{"compound": "LaMgPd2", "space_group": "Fm-3m", "method": "r²SCAN", "mass per unit volume [g/cm³]": 7.37, "cohesive energy (E_coh) [eV atom⁻¹]": 4.12, "D(EF) [per eV per atom]": 0.522}
{"compound": "Lu3SbS6", "space_group": "C2/c", "method": "r2SCAN+rVV10", "mass per unit volume [g/cm³]": 5.70, "ΔE vs. competing phases [meV/atom]": 26, "cohesive energy (E_coh) [eV atom⁻¹]": 5.31}
{"compound": "Cs2NbVO6", "space_group": "P21/m", "method": "r2SCAN+rVV10", "mass per unit volume [g/cm³]": 4.33, "ΔE vs. competing phases [meV/atom]": 74, "cohesive energy (E_coh) [eV atom⁻¹]": 5.66}
{"compound": "Zr3Al3Si4", "space_group": "Cmmm", "method": "r²SCAN", "mass per unit volume [g/cm³]": 4.61, "cohesive energy (E_coh) [eV atom⁻¹]": 5.23, "D(EF) [per eV per atom]": 0.18}